Compound & Symmetry & Functional & Result \\
\hline
Nb2Fe3Ru & P63/mmc & r2SCAN & largest site-resolved magnetic moment 2.62 μ_B; magnetization 0.00 T; magnitude of the spin polarisation of the Fermi-level density of states 0.00 %; energy gain of the FM state over the most stable alternative spin configuration -57 meV per magnetic atom \\
Cu5Si2S & C2/m & r2SCAN & heat of formation -0.14 eV/atom \\